## WCrO6 (space group P2_1/m), biaxially strained by +3% in the (001) plane, cell otherwise fixed
rev-vdW-DF2 results
electron effective mass: 1.50 electron masses

## HfWO5 (space group I4mm), at 6 GPa
DFT (PBEsol) results
electron effective mass: 0.42 electron masses

## K2SbNbO6 (space group Pm), +4.5% shear strain between [100] and [010]
r2SCAN+rVV10 results
electron effective mass: 0.27 electron masses

## h-BN, uniaxially strained by +1.5% along [1-100], zero transverse strain
DFT (LDA) results
electron effective mass: 0.53 electron masses

## defect chalcopyrite HgGa2Se4, ε_biax = -2% in the (110) plane
GLLB-SC results
electron effective mass: 0.14 electron masses

## SrHfN2 (space group P4/nmm), at 20 GPa
revTPSS results
electron effective mass: 0.25 electron masses

## ordered In0.75Ga0.25Se0.75S0.25, 2D sheet, ε_biax = +1.5% in plane
DFT (LDA) results
electron effective mass: 0.18 electron masses

## Sc2Al3B3N8 (space group Pm), at 2 GPa
DFT (r2SCAN) results
electron effective mass: 1.49 electron masses